Simulation summary

With LAK, we obtain for YScAl<sub>2</sub>N<sub>4</sub> (Pmm2, orthorhombic) a calculated lowest direct band-gap energy E<sub>dir</sub> of 1.609 eV. Calculations on LiTaO3 (P21/c) with HSE06 yield a calculated lowest direct band-gap energy E<sub>dir</sub> of 5.614 eV. In the lab, LiTaO3 (R3c) shows a smallest direct gap of 4.9 eV (298 K). With HSE06@PBE, we obtain for Cs<sub>2</sub>RbBr<sub>3</sub> (I4/mmm, tetragonal) (on the lattice of Cs2RbCl3) a calculated lowest direct band-gap energy E<sub>dir</sub> of 5.617 eV. Calculations on CuGaSTe (R3m) (+2% uniaxial strain along [0001]) with HSE06 (remark: doubtful: the step to a band edge, which was taken from another method's bands, may not hold here) yield a calculated lowest direct band-gap energy E<sub>dir</sub> of 1.467 eV.